Q: What does PBEsol on HSE06 geometries give for Lu at the Hf position paired with Nb at the Hf position in monoclinic HfO₂ (P2₁/c, monoclinic) (charge -1, spin 1/2, about C1 symmetry, nucleus: Hf with 7 O at 2.06 to 2.25 Å, 3.44 Å from the atom with the most spin) (remark: hardly checked against measurements for such a metal; the isotropic part lacks core polarization)?
A: The ¹⁷⁷Hf isotropic hyperfine parameter a_iso is 11.8 MHz and the ¹⁷⁷Hf dipolar HFC A_dip (A∥ = A_iso + 2A_dip) is -0.23 MHz.